Calculated properties

1. LaCuAuGe2 (I-4m2, #119): vdW-DF-cx electronic density of states near the Fermi level (within about 0.2 eV) 0.265 states/eV per atom
2. In3GaAl2Sb6 (C222, #21): AM05 calculated min. direct gap 0.236 eV
3. LiNbO3-type ZnSnO3 (R3c), +0.75% biaxial strain in the (11-20) plane: PBEsol V/N 11.4 Å³/atom
4. Mn5Mo2 (I4/mmm, #139): PET-OMat-S (machine-learned potential) V/N 12.7 Å³/atom
5. Sn5SSe3Te (I4mm, #107): HSE06 calculated energy gap 0.35 eV
6. Mo3CoPt2Ni2 (Pmmm): PET-OMat-S (machine-learned potential) lowest zone-center optical phonon frequency (negative if imaginary) 77.62 cm^-1
7. WMoPd4 (P4/mmm, #123), [001]–[110] shear strain: +3%: MVS electronic density of states near the Fermi level (within about 0.2 eV) 0.719 states/eV per atom
8. RbNaMnH6 (F-43m, #216): PBEsol net magnetization 0.33 μ_B/atom